With PBE0-D3(BJ)//ωB97X-D3(BJ), we obtain for the gas-phase dissociative ionization e⁻ + TaEtCl → TaEt⁺ (rearranged) + Cl + 2 e⁻ (remark: not checked against measurements; a ground state's spin is unsure) an E<sub>th</sub> (thermochemical, 0 K) of 11.61 eV. With transition-state theory on r2SCAN+rVV10, we obtain for tetrakis(dimethylamido)hafnium adsorbed on a full inhibitor layer of trimethoxy(propyl)silane (bound by Si(nPr)(OMe)3 + H* → SiC5H13O2* + CH4O; 1.8 per nm²) on TiN(111), with a full layer of O in the places of the next N, and H on one O in three (1.62 nm² cell) (remark: not checked against measurements; with estimated vibrations) an activation energy for molecular desorption from the Arrhenius equation at 250 °C of 0.88 eV, a log10 of the desorption prefactor of the molecularly adsorbed species in s⁻¹ at 250 °C of 19.1, a base-10 logarithm of the rate constant for desorption of the intact molecule in s⁻¹ at 150 °C of 8.6, a base-10 logarithm of the rate constant for desorption of the intact molecule in s⁻¹ at 250 °C of 10.7 and a base-10 logarithm of the rate constant for desorption of the intact molecule in s⁻¹ at 350 °C of 12.0. Calculations on an ordered monolayer of the phosphonic acid C2H7O3P (R-PO(OH)2 → RPO3H* + ½ H2, R = ethyl) on clean Cu(111) single-crystal surface (packing density 4.55 molecules/nm², 1 per supercell) with rev-vdW-DF2 (remark: this kind of calculation missed its lab check; such changes were mostly too negative) yield a work-function modification Δϕ due to the coating of -1.13 eV. With rev-vdW-DF2, we obtain for the reaction Mo((CH3)3CN)2(N(CH3)2)2* → Mo((CH3)3CN)(N(CH3)2)2* + (CH3)3CN* on Mo(110) precovered with 9.1 H per nm² (1.75 nm² of surface per periodic cell) (remark: this method missed its lab check on clean surfaces' barriers) a forward activation barrier from the adsorbed reactant of 0.59 eV, an energy of the activated complex relative to the reactant in the gas phase of -3.58 eV and a transition-state destabilization relative to the clean surface, both energies referenced to the gas (positive = less stable) of 0.64 eV. With PBE0-D3(BJ)//ωB97X-D3(BJ), we obtain for the dissociative (e,2e) reaction of gas-phase TaBr<sub>5</sub> leading to neutral TaBr<sub>4</sub> and the Br⁺ ion (remark: not checked against measurements) an E<sub>th</sub> (thermochemical, 0 K) of 14.63 eV. With PBE0-D3(BJ), we obtain for the gas-phase reaction SiCl2(NMe2)2 → SiCl(NMe2)2 + Cl a r(Si-Cl), leaving ligand, reactant geometry of 2.062 Å, a summed Wiberg-Mayer bond order to the departing ligand of 0.83, a relaxed force constant of the dissociating bond of 255 N/m, a Bader charge of the leaving ligand in the reactant of -0.78 e and a non-ZPE-corrected dissociation energy to fragments in their unrelaxed geometries of 480 kJ mol⁻¹. Calculations on an O atom (bonded to 2 In, 1 Ga and 1 Zn; 3.02 Å from the defect) at an O vacancy holding one H (charge +1; as H on metal; the missing O was bonded to 1 In, 1 Ga and 2 Zn; nearest metals In at 2.0 Å, Zn at 2.3 Å, Zn at 2.4 Å, Ga at 2.7 Å and Zn at 3.5 Å) in amorphous 1:1:2 indium-gallium-zinc oxide with r2SCAN (remark: such values missed their lab check; a learned potential made the glass; includes a lasting rearrangement of the glass) yield a ¹⁷O quadrupole coupling constant (C_Q) of -3.82 MHz and a quadrupolar asymmetry parameter η<sub>Q</sub> of 0.43. Calculations on the reaction N-H* + SiMe2Cl2 → N-SiMe2Cl* + HCl (SiMe2Cl2 = dichlorodimethylsilane) on a-Si<sub>3</sub>N<sub>4</sub> surface bearing 4.3 NH<sub>2</sub> groups and 4.3 NH groups per nm² (cell footprint 1.16 nm²) with ωB97M-V//r2SCAN+rVV10 (remark: not checked against measurements; its edge-sharing tetrahedra may be unusually reactive; one patch of a glass that a learned potential made; other bonds change too; the slab has a lower form) yield an overall reaction energy, separated reactants to separated products of -0.32 eV. With r2SCAN + dilute-defect thermodynamics, we obtain for interstitial Al (Al<sub>i</sub>) in Al<sub>3</sub>Zr in I4/mmm (D0_23 structure) (remark: not checked against measurements; a host atom left its site as it relaxed) an effective defect formation energy in the stoichiometric compound at low temperature of 2.25 eV. With harmonic transition-state theory on r2SCAN+rVV10//rev-vdW-DF2, we obtain for CH2CNC* → CH2C* + CN* on Co/Si-terminated CoSi(100) (remark: the same calculation in rev-vdW-DF2 missed its lab check on barriers; the slab's lower magnetic state isn't used) a log₁₀ of the forward rate constant k<sub>f</sub> (s⁻¹) at 200 °C of 2.3, a log₁₀ of the forward rate constant k<sub>f</sub> (s⁻¹) at 300 °C of 4.3, a log₁₀ of the forward rate constant k<sub>f</sub> (s⁻¹) at 400 °C of 5.7 and a common logarithm of the rate constant of the back reaction in s⁻¹ per site, at 300 °C and unit coverages of 6.6. With rev-vdW-DF2//r2SCAN+rVV10, we obtain for the reaction O-H* + HfCp(NMe2)3 → O-Hf(C5H5)(NMe2)2* + HNMe2 (HfCp(NMe2)3 = (cyclopentadienyl)tris(dimethylamido)hafnium) at a full inhibitor layer of trimethoxy(propyl)silane (bound by Si(nPr)(OMe)3 + H* → SiC5H13O2* + CH4O; 2.5 per nm²), less one molecule per cell, on amorphous HfO2 with 6.7 OH per nm² (1.19 nm² cell) (remark: not checked against measurements; one patch of a glass that a learned potential made) an apparent activation energy relative to the separated reactants of 0.68 eV, a ΔE‡ (from the adsorbed state) of 1.61 eV, a transition-state destabilization by the inhibitor (positive if raised), inhibited minus uninhibited surface at their respective best sites of 2.09 eV, a reaction energy from the separated reactants to the adsorbed products of -0.04 eV and an overall reaction energy, separated reactants to separated products of -0.18 eV. With LDA, we obtain for wurtzite Al0.67Sc0.33N with B on 2.08% of the cation sites (stress-free, one quasi-random Al31Sc16BN48 cell) (remark: not checked against measurements) a cell parameter a of 3.246 Å and a c of 4.881 Å. With HISS, we obtain for interstitial O<sub>2</sub> in a-InGaZnO with In:Ga:Zn = 2:1:1 (averaged over sites bordering voids, Fermi level at the bottom of the conduction band, O<sub>2</sub> gas as reference) (remark: a learned potential made the glass; not checked against measurements, and a related check on crystals missed; without dispersion) a formation energy at charge 0 of 1.03 eV, a formation energy at charge -1 of 0.02 eV and a formation energy at charge -2 of -0.81 eV. Calculations on Ge on Si's site next to interstitial O in diamond cubic Si in Fd-3m (charge 0, C1 but nearly Cs symmetry, atom: the defect's O, with 2 Si as neighbours) with r2SCAN yield a ∠(Si–O–Si) of 166 degrees. With DD-PBE0, we obtain for interstitial H in non-crystalline In-Zn oxide of metal ratio In:Zn = 1:5 (site-averaged) (remark: a learned potential made the glass; not checked against measurements; some of its traps are shallow in r2SCAN, and may ionise in a larger cell) a charge-state transition level (1−/1+) under the CBM of -0.53 eV and an E<sub>C</sub> − ε(+1/-1) after any downhill hop in each charge state of -0.53 eV. Calculations on the reaction HfCl4 → HfCl3* + Cl* at a full inhibitor layer of 2,2,6,6-tetramethyl-3,5-heptanedione (enol) (bound by Hthd → C11H19O2* + ½ H2; 1.9 per nm²) on clean (0001) facet of Ru (cell footprint 1.57 nm²) with rev-vdW-DF2//r2SCAN+rVV10 (remark: not checked against measurements; a higher saddle may lie on the way; other bonds change too; the inhibitors move aside, over an unknown barrier) yield an apparent activation energy relative to the separated reactants of -1.94 eV and a transition-state destabilization by the inhibitor (positive if raised), inhibited minus uninhibited surface at their respective best sites of 0.38 eV. With a collision-limit estimate on ωB97M(2)//PBE0-D3(BJ), we obtain for the gas-phase reaction YCl3(NCMe) → YCl3 + MeCN (NCMe: acetonitrile) (remark: not checked against measurements) an upper-bound log10 k(p→∞) at 200 °C, with k in s⁻¹ of 2.2, an upper-bound log10 k(p→∞) at 300 °C, with k in s⁻¹ of 4.7 and an upper-bound log10 k(p→∞) at 400 °C, with k in s⁻¹ of 6.5. Calculations on hydrogen interstitial defect in amorphous In-Ga-Zn oxide of metal composition In:Ga:Zn = 3:1:1 (168-atom model no. 2) with r2SCAN (remark: a learned potential made the glass; the activation energy is too high, to judge by measurements) yield a long-range migration barrier from the lowest-energy site, charge state +1 of 1.45 eV. With DD-RSH-CAM, we obtain for Sn on Ga's site in CuAu-ordered GaAlAs2 in P-4m2 (an ordered alloy) (remark: a lower state may be missing; a further charge may be stable; this method missed its lab check) a most positive stable charge of 1 e. With PBEsol on r2SCAN geometries, we obtain for the antiphase domain boundary on (110) in GaAs in F-43m (after in-plane rigid-body translation from the ideal structure, free electron concentration 10×10²⁰ cm⁻³) (remark: not checked against measurements) a planar fault energy of 391 mJ/m². With r2SCAN+rVV10, we obtain for atomic F adsorbed on bare tetragonal W2N(001), of the β-Mo2N type (θ = 0.68 nm⁻²) (remark: the clean slab may have lower forms; the surface is metastable, as it has a lower form; a bond of the surface opens) a shortest bond from adsorbate F to surface W of 1.93 Å. With ωB97X-D3(BJ), we obtain for the gas-phase reaction Al(CH3CH(CH3)O)(CH3)2 + Si(OH)(OSiH3)3 → Al(OSi(OSiH3)3)(CH3CH(CH3)O)(CH3) + CH4 (second reactant: a molecular model of a lone silanol; surface modeled: silica) a H-C bond length in the second product (bond formed by the reaction) of 1.10 Å and a Mayer bond order of the second product's new hydrogen–carbon bond of 1.00. Calculations on H<sub>2</sub>O* + O* → 2 OH* on the Si-terminated TaSi<sub>2</sub>(10-12) surface with harmonic transition-state theory on optB88-vdW//rev-vdW-DF2 (remark: the same calculation in rev-vdW-DF2 missed its lab check on barriers; the surface itself rearranges) yield a log10 of the forward rate constant in s⁻¹ at 200 °C, per site at unit coverages of 10.4, a log10 of the forward rate constant in s⁻¹ at 300 °C, per site at unit coverages of 10.6 and a log10 of the forward rate constant in s⁻¹ at 400 °C, per site at unit coverages of 10.7. Calculations on an antiparallel bilayer of boron phosphide on WS2 in AbA Ba stacking (sites lettered from the bottom, anions in capitals, strained to a common lattice) with HSE06 on r2SCAN+rVV10 geometries (remark: not checked against measurements) yield a theoretical electronic band gap of 1.35 eV. With r2SCAN molecular dynamics, we obtain for one impact of a neutral 25 eV Ar atom on (2×1)-reconstructed Si<sub>0.5</sub>Ge<sub>0.5</sub>(100) surface with every dimer atom capped by a single Cl (incident along the normal, on a line that passes 0.53 Å from Cl 2.0 Å above the top and 1.22 Å from Ge at the top, slab at 0 K, depths below the host's highest atom, negative above it) (remark: one trajectory, not a mean) a projectile depth after 1.2 fs of -5.66 Å, a projectile depth after 7.1 fs of -5.01 Å, a projectile depth after 13 fs of -4.36 Å, a projectile depth after 19.3 fs of -3.72 Å, a projectile depth after 25.7 fs of -3.23 Å and a projectile depth after 29.6 fs of -3.07 Å. Calculations on the gas-phase dissociative electron attachment e⁻ + SbMe2(iPr) → SbMe2 + iPr⁻ with CCSD(T)//ωB97X-D3(BJ) (remark: not checked against measurements) yield an E<sub>th</sub> (thermochemical, 0 K) of 2.51 eV. With LDA, we obtain for a sliding α-In<sub>2</sub>Se<sub>3</sub> vdW bilayer (outer cation planes fourfold coordinated, initial stacking AbBcA BaCcB, final stacking AbBcA CbAaC) (under -4% biaxial strain, stacking listed bottom to top, anions in uppercase) (remark: not checked against measurements) a monolayer 2D elastic constant C11 of 90.8 N/m and a monolayer 2D elastic constant C12 of 42.9 N/m. With r2SCAN+rVV10, we obtain for AlMe3 adsorbed on bare rutile TiO2(110) (molecular adsorbate, areal density 0.87 nm⁻²) (remark: partly dissociated, with a bond stretched by over 18%; at best metastable, as a reacted form is lower in r2SCAN+rVV10) a surface deformation energy of 1.60 eV, an adsorbate preparation energy of 2.45 eV, an interaction energy between the deformed adsorbate and the deformed surface of -5.61 eV and a nonlocal dispersion component of E<sub>ads</sub> of -0.41 eV. Calculations on Mo(N(CH3)2)4 adsorbed on Si-terminated tetragonal MoSi2(112) with RPBE//rev-vdW-DF2 (remark: the same calculation in rev-vdW-DF2 missed its lab check; some starts fell apart, so it may be short-lived) yield a ΔE<sub>ads</sub> (negative for stable adsorption) of 0.24 eV and an energy of formation from Mo(s), CH<sub>4</sub>(g), NH<sub>3</sub>(g) and H<sub>2</sub>(g) of 11.18 eV. Calculations on gaseous Se(OH)(OEt) (name: ethoxo(hydroxo)selenium) with ωB97M-V//ωB97X-D3(BJ) yield an energy of the optimised cation relative to the vertically ionised molecule of -0.46 eV. Calculations on the transition state of the second step of aqueous silicon–nitrogen bond cleavage by H<sub>3</sub>PO<sub>4</sub> in the silicon nitride model compound SiF<sub>3</sub>–N(SiH<sub>3</sub>)<sub>2</sub> (3 further explicit waters, etchant at 1 mol/L, associative path; at this point: H transfer) with B3LYP-D4/C-PCM yield a Si-N bond distance (bond to the leaving group) of 1.814 Å and an imaginary frequency magnitude of 1027 cm-1. Calculations on an O atom (bonded to 3 In; 3.77 Å from the defect) at interstitial H (charge -1; as H on metal; nearest metals In at 1.9 Å, In at 2.1 Å, In at 2.9 Å, In at 3.0 Å and Zn at 3.4 Å) in amorphous 4:1:1 indium-gallium-zinc oxide with r2SCAN (remark: not checked against measurements; a learned potential made the glass; usually not the lowest form at this charge; without the cell's charged background, about 0.2 eV higher per unit of positive charge; with the core hole its sign may differ) yield an initial-state O 1s binding energy relative to the average for oxygen in the defect-free film of -0.53 eV and an initial-state contribution to the O 1s binding energy shift, referenced to the same atom with no defect present of 0.10 eV.